Calculated properties

Formula, Case, Functional, Remark, Solute segregation energy from its most stable site in bulk W to the most favourable segregation site (negative for exothermic segregation) [eV]
Si at the Σ17 [001] (530) STGB in W (bcc), 1.14 solutes per nm² of boundary, RPBE, the same calculation in r2SCAN missed its lab check, -1.17